crystal	space group	functional	lowest optical phonon at the zone centre (negative if imaginary) [cm⁻¹]
Sr₆TaS₈	No. 225	SevenNet-0 (machine-learned potential)	53.67